Calculated properties

Sc2Co2Si in Immm was studied in DFT-r2SCAN, where its bulk modulus B equals 124 GPa.

Mg2GeSe4 in Pnma was studied in DFT-r2SCAN, where its G equals 25.5 GPa, its E equals 64.9 GPa, its Poisson ratio (ν) equals 0.27, its density equals 4.32 g/cc, its bulk modulus (K) equals 47.3 GPa and its A^U equals 0.34.

KAuPSeS2 in C2/m was studied in r2SCAN+rVV10, where its formation energy from the elements equals -0.64 eV/atom.

PaHBr6 in P-1 was studied in r2SCAN+rVV10, where its shortest H–Br bond length equals 1.71 Å and its shortest Pa–Br bond length equals 2.66 Å.

Sc3Mg4In in Immm was studied in DFT-r2SCAN, where its DOS at the Fermi level equals 0.60 per eV per atom.

Sr2Mg in P4/mmm was studied in DFT-r2SCAN, where its resistivity–mean free path product along the worst axis equals 22.4 ×10⁻¹⁶ Ω m².

NiSb3(PO4)6 in R3 was studied in r2SCAN+U, where its stiffness coefficient c15 equals 1.4 GPa.

NiPtS4 in P2/m was studied in r2SCAN+rVV10, where its K/G equals 1.91, its speed of longitudinal sound waves equals 3.78 km s⁻¹, its transverse elastic wave velocity vt equals 2.10 km s⁻¹, its average speed of sound equals 2.34 km s⁻¹, its Debye temperature TD equals 263 K and its lower limit of lattice thermal conductivity equals 0.63 W/mK.